Computed values

Calculations on tetragonal In3As2Sb in I-4m2 with TPSS yield an E_f of -0.14 eV per atom.

Calculations on cubic Mg2TlAl in F-43m with r2SCAN meta-GGA yield an E_f of 0.18 eV per atom.

Calculations on ZrNbO4 in P-4m2 with DFT (PBEsol) yield an E_f of -2.99 eV per atom.

With r2SCAN meta-GGA, we obtain for Fe6PtAg in P4/mmm (remark: doubtful: it includes the strain energy of another functional's geometry) an E_f of 0.11 eV per atom.

With DFT-LDA, we obtain for WVGe2 in Pmm2 an E_f of -0.03 eV per atom.

Calculations on CuSn3O4 in Pmm2 with PBE+D3 yield an E_f of -0.98 eV per atom.

With PET-OMat-S+D3(BJ) (machine-learned potential), we obtain for monoclinic InTaCl8 in P2 an E_f of -1.50 eV per atom.

With DFT (PBE), we obtain for tetragonal Sr2FeCoO6 in P4/mmm (remark: doubtful: it includes the strain energy of another functional's geometry) an E_f of -2.05 eV per atom.

Calculations on rhombohedral LaYLu2O6 in R32 with MACE-MPA-0 (machine-learned potential) yield an E_f of -3.65 eV per atom.

With r2SCAN meta-GGA, we obtain for CdPb3Cu2O6 in P4mm (remark: doubtful: it includes the strain energy of another functional's geometry) an E_f of -0.97 eV per atom.

Calculations on rhombohedral AuAlTe2 in R-3m with r2SCAN meta-GGA (remark: doubtful: it includes the strain energy of another functional's geometry) yield an E_f of -0.18 eV per atom.

With DFT (PBEsol), we obtain for orthorhombic YV2CoH6 in Amm2 (remark: doubtful: it includes the strain energy of another functional's geometry) an E_f of -0.28 eV per atom.

As measured, SnF2 (monoclinic, C2/c) has a formation enthalpy of -649 kJ/mol. Calculations on gamma-SnF2 in P41212 with DFT-LDA yield an E_f of -2.58 eV per atom.

Calculations on PbBeS2 in R3m with DFT-LDA yield an E_f of -0.62 eV per atom.

Calculations on trigonal MgZn2O3 in P3m1 (P3m1 configuration, 33% heteroatomic pairs) with DFT-LDA yield an E_f of -2.01 eV per atom.

Calculations on tetragonal CaSrTi2O6 in P4mm with r2SCAN meta-GGA yield an E_f of -3.44 eV per atom.

With DFT (PBEsol), we obtain for trigonal Sc2YN3 in P-3m1 (remark: doubtful: it includes the strain energy of another functional's geometry) an E_f of -1.97 eV per atom.

With r2SCAN meta-GGA, we obtain for rhombohedral PbSiPAs in R3m (remark: doubtful: it includes the strain energy of another functional's geometry) an E_f of 0.05 eV per atom.

Calculations on monoclinic VTaTe4 in P2/m with DFT (PBE) (remark: doubtful: it includes the strain energy of another functional's geometry) yield an E_f of -0.31 eV per atom.

Calculations on MnBN2 in P-6m2 with r2SCAN meta-GGA (remark: doubtful: it includes the strain energy of another functional's geometry) yield an E_f of 0.06 eV per atom.

With rSCAN, we obtain for tetragonal Ca3BiTaO7 in I4mm (remark: doubtful: it includes the strain energy of another functional's geometry) an E_f of -2.59 eV per atom.

Calculations on monoclinic WMo3S3Se5 in Pm with DFT-LDA (remark: doubtful: it includes the strain energy of another functional's geometry) yield an E_f of -0.84 eV per atom.

Calculations on cubic CuIn in Pm-3m with PET-MAD-S 1.6 (machine-learned potential) yield an E_f of 0.12 eV per atom.

Calculations on rhombohedral AgInOS in R3m with DFT-LDA (remark: doubtful: it includes the strain energy of another functional's geometry) yield an E_f of -0.70 eV per atom.